DFT results

compound; symmetry; case; measured; method; remark; result
CsFeF6; R-3m; -; -; DFT-PBEsol; doubtful; electron band mass 5.57 m0
niobium gallium carbide MAX phase; -; -; -; DFT (r2SCAN); -; density of states within about 0.2 eV of the Fermi energy 0.420 states/eV per atom
Ti3CuRh2; No. 123; -; -; PBEsol+SOC; -; density of states within about 0.2 eV of the Fermi energy 1.141 states/eV per atom
barium carbodiimide; No. 166; +1% biaxial strain in the (0001) plane; unstrained BaCN2 (orthorhombic, Pn21a or Pnma): density = 3.11 g/cm³ (single crystal, X-ray density, X-ray diffraction); hybrid DFT (HSE06); -; "length of lattice vector a 4.340 angstrom; c 15.20 angstrom; density 3.563 g/cc; mean nearest-neighbour distance 1.629 angstrom; minimum first-shell coordination distance d_min of C 1.230 angstrom; d_max from C to its first coordination shell 1.230 angstrom"
GaBP2; No. 156; -; -; SOGGA11; -; theoretical band gap E_g 0.0 eV
KNaTl2I4; P2/m; +1.5% uniaxial strain along [100]; -; SevenNet-l3i5 (machine-learned potential); -; cell volume per atom 43 Å^3/atom
AuCuCoSn; No. 156; -; -; DFT (r2SCAN); -; "density of states within about 0.2 eV of the Fermi energy 0.550 states/eV per atom; ⟨v_F⟩ 3.920 10⁵ m/s; orientationally averaged unscreened plasma frequency 3.909 eV; in-plane Drude plasma frequency 4.171 eV; unscreened plasma frequency along c 3.323 eV; directionally averaged resistivity–mean free path product 14.71 10⁻¹⁶ Ω m²"
TiZrNb2Si2; No. 107; -; -; N12; -; density of states within about 0.2 eV of the Fermi energy 0.501 states/eV per atom
InPOS3; No. 1; -; -; B3PW91; -; theoretical smallest valence-to-conduction band gap at the same k-point 4.174 eV
Al3Ga5Si4O20; No. 1; -; -; DFT-PBEsol; doubtful: the cell isn't fully relaxed; cell volume per atom 11 Å^3/atom
niobium disilicide; No. 63; -; -; LDA+SOC; -; density of states within about 0.2 eV of the Fermi energy 0.430 states/eV per atom
HfTiZnIn; No. 99; +2.4% biaxial strain in the (001) plane, other dimensions held; -; DFT-PBEsol; doubtful: differences from other cells or methods may come from unequal k-meshes, smearings or other settings; min. optical phonon freq. at Γ (imag. as negative) 86.95 1/cm